DFT results

| crystal | system | theory | remark | isotropic ²⁹Si hyperfine coupling a [MHz] | axial ²⁹Si hyperfine coupling b (A∥ = a + 2b) [MHz] |
|---|---|---|---|---|---|
| low quartz (silicon dioxide) | N(i) defect, charge 0, spin 1/2, about C1 symmetry, nucleus: Si with 3 O at 1.60 to 1.61 Å and 1 N at 1.74 Å, 2.41 Å from the atom with the most spin | r2SCAN on HSE06 geometries | the isotropic part lacks core polarization | 19.3 | 0.99 |